Calculated properties

With PET-OMat-S (machine-learned potential), we obtain for ScInN2 (R-3m) (+2.4% biaxial strain in the (0001) plane) a lowest zone-centre optic mode frequency (negative when imaginary) of 126.3 1/cm. With HSE06@PBE, we obtain for trigonal AlGaIn2N4 (P3m1, no. 156) (P3m1 ordered phase, 20% dissimilar pairs) a theoretical bandgap of 1.47 eV. Calculations on hexagonal AlBN2 (P-62m, no. 189) with rev-vdW-DF2 yield a length of lattice vector a of 4.895 Å, a cell parameter along the c axis of 6.431 Å, a density of 2.456 g/cm³, a nearest-neighbor distance averaged over all atoms of 1.557 Å, a shortest Al–neighbor distance in the first coordination shell of 1.745 Å and a longest Al bond length in the first coordination shell of 1.873 Å. Calculations on monoclinic SnSi2 (C2/m, no. 12) (using the GeSi2 cell parameters) with AM05 yield a density of states within about 0.4 eV of the Fermi energy of 0.131 states/eV per atom. Calculations on trigonal GeSi3 (P3m1, no. 156) ((10-10) plane strained biaxially by +2%) with LDA yield an atomic volume of 21.0 A^3/atom. With PBEsol, we obtain for monoclinic WSe3 (tungsten triselenide) (P2_1/c, no. 14) an enthalpy of formation of -0.07 eV per atom. Calculations on HfTiO4 (Pmn21) (-1.5% uniaxial strain along [010]) with PBEsol yield a longest Hf bond length in the first coordination shell of 2.086 Å and an average Poisson strain of 0.627 %. With PET-OMat-S (machine-learned potential), we obtain for rhombohedral Cr2SbCl (R-3m, no. 166) (remark: without LO-TO splitting) a highest optical phonon frequency at Γ of 172 1/cm. Calculations on MoReS3Se (P3m1) (+3% biaxial strain in the (0001) plane, other dimensions held) with PBE+D3(BJ) yield a density of states within about 0.2 eV of the Fermi energy of 0.590 states/eV per atom, a total energy per atom referenced to zero strain of 18.37 meV/atom and a half-trace of the in-plane stress tensor (compression negative) of 5.029 GPa. Calculations on cubic AgBa2O6I (Fm-3m, no. 225) (pressure: 9 GPa) with PBE yield a theoretical bandgap of 0.00 eV. With MACE-MPA-0 (machine-learned potential), we obtain for rhombohedral Cu3KO2 (R-3m, no. 166) a lowest zone-centre optic mode frequency (negative when imaginary) of 61.30 1/cm. With SevenNet-l3i5 (machine-learned potential), we obtain for trigonal TiHf2CN2 (P3m1, no. 156) ((11-20) plane strained biaxially by +0.5%) a total energy per atom referenced to zero strain of 0.729 meV/atom and a half-trace of the in-plane stress tensor (compression negative) of 2.042 GPa.